First-principles data

At the PBEsol level, Al5P2AsBi2 (C2, #5) shows a bulk elastic modulus of 64 GPa.
According to PBEsol, B2PAs (I-42d, #122) has a bulk elastic modulus of 155 GPa.